Task: estimate the hybrid DFT (HSE06) result for W3MoGe2Si6 [C2/m].
Answer: E_f -0.3 eV atom⁻¹

Task: estimate the DFT (r2SCAN) result for Cu3NiTe4 [P-43m].
Answer: E_f -0.1 eV atom⁻¹

Task: estimate the PET-OMat-S (machine-learned potential) result for Nb8MnReMo2 [C2/m].
Answer: E_f -0.1 eV atom⁻¹

Q: What does TM give for Au4Ag3In2 [C2/m] (remark: doubtful: it includes the strain energy of another functional's geometry)?
A: The E_f is -0.1 eV atom⁻¹.